DFT results

r2SCAN predicts that Cu3Sn in Cmcm has an interband ε2 (0.5 eV) of 70, an interband ε2 (0.75 eV) of 30, an interband ε2 (1 eV) of 14, an interband ε2 (1.25 eV) of 8.7, an interband ε2 (1.5 eV) of 8.8 and an interband ε2 (2 eV) of 17.
r²SCAN+rVV10 predicts that monoclinic CrTaSe$_{5}$ in P2$_{1}$/m, no. 11 has an energy of formation of -0.7 eV per atom.
r²SCAN+U predicts that Sr6Ca2Co3Fe5O24 in P2 has a net moment of 0.7 μB per atom.
r2SCAN gives SmIr2B2 in Fddd an absorption of a small sphere in water (400 to 700 nm) of 11 μm²/μm³ and an absorption of a small sphere in water (700 to 1350 nm) of 10 μm²/μm³.
HSE06 predicts that monoclinic CsLaSiS$_{4}$ in P2$_{1}$/m, no. 11 has a theoretical least direct gap of 3.80 eV and a theoretical band gap with spin-orbit coupling of 3.75 eV.
r2SCAN predicts that orthorhombic TiV$_{5}$Mo$_{6}$ in Immm, no. 71 has a shear modulus of 46.5 GPa, a Young's modulus of 131 GPa, a Poisson ratio of 0.40, a density of 8.39 g/cm³, a hydrostatic bulk modulus of 225 GPa and a universal anisotropy index of 2.1.
r2SCAN gives orthorhombic Y$_{2}$PtSi in Amm2, no. 38 a mean Bader charge (Y) of 1.69 e, a mean Bader charge (Pt) of -2.03 e and a mean Bader charge (Si) of -1.36 e.
r2SCAN predicts that triclinic EuHP$_{4}$O$_{12}$ in P-1, no. 2 has an electron mass (at 12° from [011]) of 40 m_e.
r2SCAN gives orthorhombic Sr$_{2}$Bi$_{2}$O$_{5}$ in Pnma, no. 62 a gap slope with pressure of -14.7 meV/GPa, a theoretical gap slope with log volume of 0.68 eV, a theoretical least direct gap slope with log volume of 0.44 eV and a hydrostatic bulk modulus of 46.4 GPa.
r²SCAN+rVV10 predicts that triclinic C$_{14}$H$_{14}$N$_{4}$ in P-1, no. 2 has a mean Bader basin volume (C) of 9.6 Å³, a mean Bader basin volume (H) of 6.5 Å³ and a mean Bader basin volume (N) of 15.8 Å³.
r2SCAN predicts that Ni3Ge2 in Cmcm has a shear modulus of 61.3 GPa, a Young's modulus of 164 GPa, a Poisson ratio of 0.34, a density of 8.35 g/cm³, a hydrostatic bulk modulus of 163 GPa and a universal anisotropy index of 1.6.
r2SCAN predicts that orthorhombic ScZrZn$_{2}$ in Cmcm, no. 63 has a mean Bader charge (Sc) of 1.44 e, a mean Bader charge (Zr) of 1.08 e and a mean Bader charge (Zn) of -1.26 e.